Simulation summary

compound & symmetry & system & functional & remark & result \\
\hline
bare Al(111) & - & Cl atom (in Cl3Ti; bonded to Ti, and to Al of the surface; one of 2 alike) of the adsorbed product of the step TiCl4 → TiCl3* + Cl*, coverage 0.91 per nm² & r2SCAN on r2SCAN+rVV10 geometries & the product may have lower forms & Bader charge of Cl (ground state) -0.73 e; Bader charge of Cl (with the core hole, counting its charge) -0.10 e; adsorbate's gain of Bader electrons with the core hole (which overstates the charge transfer) 0.64; range of the initial-state Cl 2p3/2 shifts over the like atoms (highest less lowest) 0.07 eV \\
gas-phase protolysis SiH(N(CH3)2)(NH2)2 + NH3 → Si(N(CH3)2)(NH2)3 + H2 & - & - & transition-state theory with Eckart tunneling on r2SCAN-D4//ωB97X-D3(BJ) & the same calculation in ωB97M-V missed its lab check on rates & log10 of the rate constant in cm³ molecule⁻¹ s⁻¹ (100 °C, high-pressure limit) -32.3; log10 of the rate constant in cm³ molecule⁻¹ s⁻¹ (200 °C, high-pressure limit) -28.6; log10 of the rate constant in cm³ molecule⁻¹ s⁻¹ (300 °C, high-pressure limit) -26.1; log10 of the rate constant in cm³ molecule⁻¹ s⁻¹ (400 °C, high-pressure limit) -24.3 \\
Ru(0001), with a quarter layer of O in hcp hollows (2×2) & - & C atom (bonded to 3 H and C; one of 3 alike) of intact adsorbed tBuOH, coverage 0.99 per nm² & PBEsol ΔSCF on r2SCAN+rVV10 geometries & not checked against measurements; the hole is probably overscreened in this small cell & core-level C 1s binding-energy shift (relative to C bonded to 3 H and C in gaseous tBuOH, after adding the adsorbate-free surface's work function) -0.47 eV \\
excess boron atom in a-WN & - & single cell, lowest-energy configuration, local environment W (2.05, 2.13, 2.29, 2.30, 2.38, 2.52 Å), no ZPE & RPBE on rescaled r2SCAN geometries & not checked against measurements; a most stable site has a host atom moved to another place, and a lower one may have been missed; a learned potential made the glass & solution energy at the most stable site (per atom, from α-rhombohedral B) -0.29 eV \\
CoSi & P213 & He trapped at a vacancy of Co, He next to 7 Si and 6 Co & r2SCAN meta-GGA & not checked against measurements & binding energy of interstitial He to the vacancy (positive if they attract, without zero-point energy) 3.82 eV; binding energy of interstitial He to the vacancy (positive if they attract, with zero-point energy) 3.80 eV \\
cubic GaAs & - & rhodium interstitial, charge -1, atom: As with 4 Ga at 2.40 to 2.55 Å and 1 Rh at 2.47 Å, 2.5 Å from the defect & r2SCAN meta-GGA & - & Bader charge of As (ground state) -0.63 e; change in the Bader charge of As (from the perfect crystal) 0.04 e \\
cubic diamond (C) & - & substitutional gallium atom, charge +1, spin 1, about C3v symmetry, nucleus: C with 3 C at 1.49 to 1.51 Å and 1 Ga at 1.82 Å, with the most spin, mean of 3 alike & r2SCAN on HSE06 geometries & probably depends on the cell's size & net spin on the atom (in its Voronoi cell) 0.196 electrons \\
InAl3As4 & P-43m & interstitial Cu, an ordered alloy & DD-RSH-CAM & a lower state may be missing; this method missed its lab check & highest stable charge 1 e; lowest stable charge 0.00 e \\
α-cristobalite SiO2(101) with 4.9 single silanols per nm² & - & reaction In-O-H* + SiCl4 → In-O-SiCl3* + HCl (next cycle's ligand exchange; following O-H* + InMe3 → O-InMe2* + CH4 and then O-InMe2* + H2O → O-InMe(OH)* + CH4 and then O-InMe(OH)* + H2O → O-In(OH)2* + CH4; the grafted In is bonded to one O and one OH of the surface), 1.63 nm² cell & transition-state theory on HSE06-D3(BJ)//r2SCAN+rVV10 with a ωB97M-V cluster correction & r2SCAN+rVV10 missed its lab check on barriers; a lower path may exist; other bonds change too; the starting surface has a lower form; this method's largest rise lies between other states & log10 of the rate of crossing the barrier in s⁻¹ (from the gas at 1 Torr, per free site, 100 °C) 2.5; log10 of the rate of crossing the barrier in s⁻¹ (from the gas at 1 Torr, per free site, 200 °C) 2.1; log10 of the rate of crossing the barrier in s⁻¹ (from the gas at 1 Torr, per free site, 300 °C) 1.9; log10 of the rate of crossing the barrier in s⁻¹ (from the gas at 1 Torr, per free site, 400 °C) 1.8 \\
GaF₃(011̄2) with one added GaF₃ unit & - & ligand transfer F* + Hhfac → hfac* + HF, which hands hfac to the added Ga atom (originally bonded to 6 F), 2.01 nm^2 surface supercell & HSE06-D3(BJ)//r2SCAN+rVV10 & not checked against measurements & energy of the most strongly bound state found (relative to the separated reactants) -1.55 eV \\
the gas-phase dissociative ionization e⁻ + MoCpMe(CO) → MoCpMe⁺ + CO + 2 e⁻ & - & - & CCSD(T)//ωB97X-D3(BJ) & not checked against measurements; some of this molecule's thresholds have a large triples correction; a ground state's spin is unsure & thermochemical threshold energy at 0 K 7.77 eV \\
adsorbate-free α-Al₂O₃(0001) & - & band of the antisymmetric Si-C stretch of CH3 bonded to Si (mixed with the rock of CH3 bonded to Si; 2 modes per cell) at the reacting site after the step SiMe3(NMe2) → SiMe3* + NMe2*, supercell cross-section 1.4 nm² & r2SCAN+rVV10 & other bonds also changed, which the equation doesn't show; the product may have lower forms & mean length of the stretching bonds 1.863 Å; Cartesian force constant between the bond's two atoms (along the bond) 14.8 eV/Å²; share of the named motion in the band 52 % \\
zinc-blende ZnS & F-43m & Ru on Zn's site & r2SCAN with HSE06 band edges & - & highest stable charge 2 e; lowest stable charge -1 e \\
a free-standing (001) film of 6 cation layers cut from polar orthorhombic (Pca21) ZrO2 & - & polar axis c, 1×2 cell, with 2 × (OH⁻ added on the positive face and H⁺ added on the negative face), doped with 2 Y for Zr and 1 O vacancy per 53 Å² cell, dopants in the middle layers & r2SCAN on r2SCAN+rVV10 geometries & not checked against measurements; the doped film is only metastable; includes a rearrangement of a face & solution energy (taking up bixbyite Y2O3 and giving off monoclinic ZrO2) -0.077 eV per Y \\
amorphous In-Ga-Zn-O (In:Ga:Zn = 1:1:2) & - & Zn atom (bonded to 4 O; to 5 O without the defect; 2.25 Å from the defect) at an O vacancy (charge +2; the missing O was bonded to 4 Zn; nearest metals Zn at 2.2 Å, Zn at 2.5 Å, Zn at 2.6 Å, Ga at 3.3 Å and Ga at 3.6 Å) & LAK on r2SCAN geometries & such values missed their lab check; a learned potential made the glass; the sign means little, as η is near 1 & quadrupole coupling C_Q of ⁶⁷Zn 27.2 MHz \\
O vacancy near the interface of HfO₂/SiO₂ on Si(001) & - & amorphous SiO₂ at its second interface with HfO₂ (interface 3), 1.7 Å into the SiO₂, Si coordination 2 & TASK & one site in one model; not converged with the cell's size; the same calculation in HSE06 missed its lab check & effective correlation energy U (charge +1) -1.95 eV \\
the gas-phase dissociative ionization e⁻ + FeCpMe(CO)2 → FeMe(CO)2 + Cp⁺ + 2 e⁻ & - & - & r2SCAN-D4//ωB97X-D3(BJ) & not checked against measurements; the double hybrid and the other functionals disagree; a ground state's spin is unsure & thermochemical threshold energy at 0 K 12.17 eV \\
the reaction Al(C2H5)2(EtCp)* → Al(C2H5)2* + (EtCp)* on Al-terminated NiAl(100) & - & - & harmonic transition-state theory on r2SCAN+rVV10//rev-vdW-DF2 & the same calculation in rev-vdW-DF2 missed its lab check on barriers & log10 of the backward rate constant in s⁻¹ (300 °C, per site at unit coverages) -0.2; log10 of the reaction probability per collision from the gas (300 °C) 0.0 \\
first transition state for cleavage of the Si–N bond in the SiCN cluster model Si(CH₃)(OH)₂-NHSiH₃ by H₂PO₄⁻ in aqueous solution & - & 3 further explicit waters, etchant at 1 mol/L, associative path; at this point: Si-O forms & B3LYP-D4/C-PCM & - & Si-N distance (bond to the leaving group) 1.909 Å; magnitude of the imaginary frequency 76 cm-1; Si-O distance (forming bond) 2.507 Å; angle between the forming bond and the bond to the leaving group 178 degrees \\
(001)-oriented polar orthorhombic Hf₀.₅Zr₀.₅O₂ (space group Pca2_1) between short-circuited (110)-oriented tungsten electrodes & - & 8 cation planes thick, ordered alloy, bcc W strained to fit the film, abrupt single-domain model, polarization counted from cubic fluorite, with Mo in place of all the outermost cations and 1 O added for each outermost cation at its top interface & r2SCAN+rVV10 & not checked against measurements; sensitive to spin; such voltages were far off in lab checks, mostly with the wrong sign & built-in voltage (top electron barrier minus bottom, at zero displacement field) 0.38 V \\
amorphous Ga-Zn oxide (Ga:Zn = 1:2) & - & mean spectrum of 8 random O atoms, defect-free, quenched sample 5, 1 eV broadening, energy scale calibrated to ZnO's measured peak & r2SCAN with a full core hole & not checked against measurements; a learned potential made the glass & peak cross-section of the O K-edge absorption (the only peak) 1.15 Mb \\
amorphous WO₃ network & - & one H2 molecule, at one supercell's bottleneck, with a closest H–O contact of 3.09 Å and its centre 3.45 Å from the nearest atom of the empty host & r2SCAN on r2SCAN+rVV10 geometries & not checked against measurements; a learned potential made the glass; its cells are open ones, with large voids; the top is approximate, as no saddle converged & barrier to permeation (highest point of the easiest path through the glass, relative to the free gas) -0.01 eV; barrier to diffusion (highest point of the easiest path through the glass, relative to the lowest site) 0.07 eV \\
amorphous In-Ga-Zn-O (In:Ga:Zn = 10:1:1) & - & Ga atom (bonded to 4 O; 3.83 Å from the defect) at an O vacancy with one H 2.3 Å away (charge -1; as H on metal; the missing O was bonded to 3 In; the metals nearest to the vacant site are In at 1.5 Å, In at 1.9 Å, In at 2.3 Å, In at 3.1 Å and In at 3.5 Å) & LAK on r2SCAN geometries & such values missed their lab check; a learned potential made the glass; it may ionize in a larger cell; metals trap two of the electrons, and in HSE06 such forms are almost never as stable as charge +1; the sign means little, as η is near 1 & quadrupole coupling C_Q of ⁷¹Ga 14.1 MHz \\
Al₃Zr & I4/mmm, tetragonal & freestanding NW (wire axis ∥ [110], D = 0.48 nm), D023, Al₄Zr₂ per 6-atom repeat, 300 K, conduction along the wire & RPBE on rescaled r2SCAN geometries & not checked against measurements; very sensitive to the Fermi level & ballistic conductance (Fermi level shifted by -0.2 eV) 1.91 G₀; ballistic conductance (Fermi level shifted by -0.1 eV) 1.19 G₀; ballistic conductance (Fermi level shifted by +0.1 eV) 2.35 G₀; ballistic conductance (Fermi level shifted by +0.2 eV) 2.21 G₀ \\